First-principles data

ZrCoPt₂, (100) slab, t_film ≈ 8 Å, surface ∥ parent {110}_tet by HSE06 → magnetization M 0.3 μB/atom
Pt₆Ir₄AlCo in Amm2 by PBEsol (remark: not the ground state) → magnetization M 0.2 μB/atom